{"formula": "Ba2MgS2I2", "sg": "I4/mmm", "xc": "PET-MAD-S 1.6 (machine-learned potential)", "volume per atom [Å^3/atom]": 32}
{"formula": "BaFe2Si2", "sg": "I4/mmm, No. 139", "xc": "r2SCAN meta-GGA", "volume per atom [Å^3/atom]": 19}